Computed values

Within r2SCAN meta-GGA, BaSn4Bi (Immm, no. 71) is found to have a states at the Fermi level per eV per atom of its element (Ba 5d) of 0.39, a states at the Fermi level per eV per atom of its element (Sn 5s) of 0.073, a states at the Fermi level per eV per atom of its element (Sn 5p) of 0.44, a states at the Fermi level per eV per atom of its element (Bi 6s) of 0.040 and a states at the Fermi level per eV per atom of its element (Bi 6p) of 0.57.

Sn4BiSb3 (Pm-3m) was studied in r²SCAN+rVV10 (remark: metallic, and in good metals electrons carry most of the heat), where its bulk over shear modulus equals 2.01, its longitudinal sound speed equals 3.62 km/s, its transverse sound speed equals 1.98 km/s, its mean sound speed equals 2.20 km/s, its Debye temperature equals 213 K and its minimum lattice thermal conductivity equals 0.45 W/(m K).

Within r2SCAN meta-GGA, Mo2FeNi3 (P63/mmc, no. 194) is found to have a formation energy of 0.00 eV per atom.

MgNi9Ge2 (P4/mmm, no. 123) was studied in r2SCAN meta-GGA, where its interband ε2 (0.5 eV) equals 46, its interband ε2 (0.75 eV) equals 72, its interband ε2 (1 eV) equals 67, its interband ε2 (1.25 eV) equals 58, its interband ε2 (1.5 eV) equals 44 and its interband ε2 (2 eV) equals 26.

Zr3Ir5 (Cmmm, no. 65) was studied in r2SCAN meta-GGA, where its nearest neighbours (Zr–Ir) equals 2.71 Å.

Heusler Cu2HfAl (Fm-3m) was studied in r2SCAN meta-GGA, where its elastic constant (C11) equals 198 GPa, its elastic constant (C12) equals 124 GPa and its elastic constant (C44) equals 80.4 GPa.

Within r2SCAN meta-GGA, BaPbCu2F8 (I422, no. 97) is found to have a hole mass (in the ab plane) of 6.7 m_e.

MnScInSe3 (Cmcm, no. 63) was studied in r²SCAN+rVV10 shifted to the HSE06 gap, where its refractive index at long wavelengths equals 3.05, its electronic permittivity equals 9.30, its refractive index at 589 nm equals 3.77, its birefringence at long wavelengths equals 0.018, its birefringence at 589 nm equals 0.186 and its onset of direct absorption at 1 per μm equals 2.00 eV.

Within r2SCAN meta-GGA, Ca6AgGa2 (P42/mnm) is found to have an elastic constant (C11) of 49.6 GPa, an elastic constant (C12) of 20.1 GPa, an elastic constant (C13) of 19.5 GPa, an elastic constant (C33) of 60.1 GPa, an elastic constant (C44) of 23.6 GPa and an elastic constant (C66) of 19.3 GPa.

Rb2GaNpCl6 (P-1, no. 2) was studied in r²SCAN+rVV10, where its electron density of states mass equals 13 m_e, its effective density of conduction states at 300 K equals 1.2e+21 per cm³, its distance to the next conduction band of its spin equals 0.04 eV, its distance to the conduction bottom of the other spin equals 0.75 eV, its hole mass equals 8.9 m_e and its hole density of states mass equals 4.1 m_e.

Within r2SCAN meta-GGA, SrNiGe (Pnma, no. 62) is found to have a shear modulus of 28.4 GPa, a Young's modulus of 72.0 GPa, a Poisson ratio of 0.27, a density of 5.38 g/cm³, a hydrostatic bulk modulus of 49.8 GPa and a universal anisotropy index of 1.7.

Within r²SCAN+U, K2TlNi3F12 (R-3m, no. 166) is found to have a calculated band gap of 0.00 eV.

Within r2SCAN meta-GGA, YMgPt2Zn2 (P-3m1, no. 164) is found to have a permittivity at 633 nm (ε1) of -6.0 and a permittivity at 633 nm (ε2) of 17.

TlNiO3 (P21/c) was studied in r²SCAN+U, where its energy above hull equals 49 meV/atom, its density equals 9.63 g/cm³ and its formation energy with spin-orbit coupling equals -0.867 eV/atom.

Within r2SCAN meta-GGA, Hf2TiN3 (Immm) is found to have a states at Fermi level with spin-orbit coupling of 0.28 per eV per atom and a cohesive energy with spin-orbit coupling of 7.06 eV/atom.

Within r2SCAN meta-GGA, VRuRh4 (Cmmm, no. 65) is found to have a permittivity at 633 nm (ε1) of -29 and a permittivity at 633 nm (ε2) of 44.

NaGa2VO6 (C2/c, no. 15) was studied in r2SCAN meta-GGA, where its electron mass (at 13° from a) equals 2.5 m_e, its electron mass (along b) equals 2.5 m_e and its electron mass (at 13° from the normal to the ab plane) equals 3.4 m_e.

TiV6Mo5 (Cmmm, no. 65) was studied in r2SCAN meta-GGA, where its field gradient Vzz (Ti) equals -0.47 ×10²¹ V/m², its field gradient's asymmetry (Ti) equals 0.06, its quadrupole coupling size (Ti) equals 2.79 MHz and its highest NQR line (Ti) equals 0.597 MHz.

Within r²SCAN+U, CuCr2O4 (I41/amd) is found to have an electron mass (in the ab plane) of 6.5 m_e and an electron mass (along c) of 3.2 m_e.

Cu3Mo2O8(OH)2 (P-1, no. 2) was studied in r²SCAN shifted to the HSE06 gap, where its refractive index at long wavelengths equals 1.96, its electronic permittivity equals 3.82, its refractive index at 589 nm equals 2.00, its birefringence at long wavelengths equals 0.080, its birefringence at 589 nm equals 0.088 and its Abbe number equals 29. As measured, Cu3Mo2O8(OH)2 (lindgrenite, P21/c) has a refractive index of 2.002 (at 589 nm).

Within r2SCAN meta-GGA, Ca2Ge (Pnma) is found to have a gap slope with pressure of -48.9 meV/GPa, a calculated gap slope with log volume of 1.83 eV, a calculated least direct gap slope with log volume of 1.83 eV and a hydrostatic bulk modulus of 37.5 GPa.

CaAuGe (Pnma, no. 62) was studied in r2SCAN meta-GGA, where its formation energy equals -0.79 eV per atom.

Sc2CrSi2 (C2/m) was studied in r2SCAN meta-GGA, where its elastic constant (C11) equals 149 GPa, its elastic constant (C12) equals 70.9 GPa, its elastic constant (C13) equals 62.4 GPa, its elastic constant (C22) equals 172 GPa, its elastic constant (C23) equals 60.8 GPa and its elastic constant (C33) equals 203 GPa.

Within r2SCAN meta-GGA, CaPd7 (Fm-3m, no. 225) is found to have a reflectance (450 nm) of 54 %, a reflectance (550 nm) of 60 %, a reflectance (633 nm) of 63 % and a reflectance (650 nm) of 63 %.